With HSE06, we obtain for Cd4SSe3 [Pmn21] (at 6 GPa) a calculated bandgap energy of 1.92 eV.
With r2SCAN, we obtain for Cu5S4Te [R3m, no. 160] a formation energy of -0.24 eV per atom.
Calculations on Ga2Al2PN3 [P3m1, no. 156] with TASK yield an electronic density of states near the Fermi level (within about 0.2 eV) of 0.039 states/eV per atom.
With AM05, we obtain for AuAg2Sn [C2/m, no. 12] an electronic density of states near the Fermi level (within about 0.4 eV) of 0.306 states/eV per atom.
Calculations on Mn2CoSn [F-43m, no. 216] (-2% biaxial strain in the (111) plane) with PBEsol (remark: doubtful) yield an electronic density of states near the Fermi level (within about 0.2 eV) of 0.993 states/eV per atom, an average Fermi velocity of 1.060 10⁵ m/s, a spin polarization near the Fermi level of 88.77 %, a largest atomic spin magnetic moment of 2.862 Bohr magnetons, a strain energy of 10.88 meV per atom and an average in-plane stress (tensile positive) of -7.230 GPa.
Calculations on Mo2CoB2 [Immm, no. 71] (+0.5% biaxial strain in the (001) plane) with HISS yield a calculated bandgap energy of 0.00 eV.
With r2SCAN, we obtain for MnRuCoAl [F-43m, no. 216] (remark: without LO-TO splitting) a highest optical phonon frequency at Γ of 341 1/cm.
With PET-OMAD-S (machine-learned potential), we obtain for Ag5Sn [R32, no. 155] (+3.6% biaxial strain in the (10-10) plane, other dimensions held) (remark: without LO-TO splitting) a highest optical phonon frequency at Γ of 130 1/cm.
With r2SCAN+D3(BJ), we obtain for HRhTe2 [Pmn21, no. 31] a theoretical density of 6.774 g/cm³, an average nearest-neighbour interatomic distance of 2.155 Å, a length of lattice vector a of 3.956 Å, a lattice parameter b of 8.552 Å, a lattice constant c of 5.204 Å and a first-shell ⟨d⟩ at the Te site of 2.467 Å.
Calculations on CaCdO2 [P3121, no. 152] with WC (remark: doubtful) yield a harmonic average of the effective mass of holes over crystal directions of 3.200 m_0.
With HSE06, we obtain for AgCuNi2O4 [P-6m2, no. 187] an average volume per atom of 11.0 Å³ per atom.
With r2SCAN, we obtain for CaRuO4 [I41/a, no. 88] an electron effective mass of 1.99 m_0.